{"compound": "BaYNi2P2", "space_group": "P-3m1", "method": "r2SCAN", "11 component of the elastic stiffness tensor in Voigt notation [GPa]": 181, "12 component of the elastic stiffness tensor in Voigt notation [GPa]": 71.9, "13 component of the elastic stiffness tensor in Voigt notation [GPa]": 60.3, "33 component of the elastic stiffness tensor in Voigt notation [GPa]": 147, "44 component of the elastic stiffness tensor in Voigt notation [GPa]": 44.5, "14 component of the elastic stiffness tensor in Voigt notation [GPa]": 3.5}